Y$_3$FrF$_{10}$ (Fm$\bar{3}$m, #225) / DFT (r2SCAN) / energy above the ground-state hull: 0.0 meV atom⁻¹ / mass density: 5.59 g/cm^3 / energy of formation including the spin-orbit interaction: -4.265 eV per atom
ZnCdMg$_6$O$_8$ (P4/mmm, #123) / DFT (r2SCAN) / energy above the ground-state hull: 77 meV atom⁻¹ / E$_{coh}$: 4.73 eV per atom / mass density: 4.70 g/cm^3